Simulation summary

Crystal, Case, Method, Remark, Log10 of the forward rate constant in s⁻¹ (200 °C), Log10 of the forward rate constant in s⁻¹ (300 °C), Log10 of the forward rate constant in s⁻¹ (400 °C), "Log10 of the reaction probability per collision from the gas (300 °C, if the layer doesn't block it)"
reaction Rh(acac)(cod)* → Rh(CH3C(O)CHC(CH2)O)(cod)* + H* on Rh(211) precovered with 5.6 CH3 per nm², "1.78 nm² cell, acac: acetylacetonate, cod: 1,5-cyclooctadiene", harmonic transition-state theory on rev-vdW-DF2, "this method missed its lab check on clean surfaces' barriers; may be too fast, as any rise to the separated fragments isn't counted", 3.6, 5.1, 6.2, -6.0